{"formula": "Pt5 Rh3", "sg": "I4/mmm, no. 139", "case": "neutral rhodium vacancy (VRh) (next to 10 Pt and 2 Rh), biaxially strained by -0.5% in the (001) plane, supercell of 32 atoms, rhodium-rich", "xc": "DFT-r2SCAN", "defect formation energy [eV]": 0.7}
{"formula": "Ni1 Ru1", "sg": "R-3m, no. 166", "case": "neutral ruthenium vacancy (VRu), 32-atom supercell, Ru-rich conditions", "xc": "DFT-PBEsol", "defect formation energy [eV]": 1.7}